DFT results

Cs3As2Br9 (cesium arsenic bromide) (space group P-3m1, #164) by r²SCAN+rVV10 -> distance to the next valence band 0.53 eV
Ti3La2O9 (space group C2/m, #12) by r2SCAN meta-GGA -> distance to the next valence band 0.00 eV
CdCa2SbP (space group Cmc2_1, #36) by r²SCAN+rVV10 -> distance to the next valence band 0.15 eV
TlAs4O6I (space group P6/mmm, #191) by r²SCAN+rVV10 -> distance to the next valence band 1.08 eV
HgPbK2Br6 (space group R3, #146) by r²SCAN+rVV10 -> distance to the next valence band 0.68 eV
NaKSO4 (space group P3m1, #156) by r2SCAN meta-GGA -> distance to the next valence band 0.00 eV
Au2BaSiTe4 (space group I222, #23) by r²SCAN+rVV10 -> distance to the next valence band 0.90 eV
ZnBa2SbP (space group P2_1/m, #11) by r²SCAN+rVV10 -> distance to the next valence band 0.40 eV
Ag2Nb4O19Se4 (space group P-1, #2) by r2SCAN meta-GGA -> distance to the next valence band 0.23 eV
CaGeP2 (space group I-42d, #122) by r2SCAN meta-GGA -> distance to the next valence band 1.17 eV
Ba6CeO8 (space group Fm-3m) by r2SCAN meta-GGA -> distance to the next valence band 0.00 eV
scheelite-type silver metaperiodate by r2SCAN meta-GGA -> distance to the next valence band 0.06 eV